DFT results

Formula & Symmetry & Functional & Remark & Energy of mixing from In2ScPd3 and In2ScAg3 in the P4/mmm structure [meV/atom] \\
\hline
In2ScAgPd2 & I4mm & vdW-DF-cx & doubtful: it includes the strain energy of another functional's geometry & -9.554 \\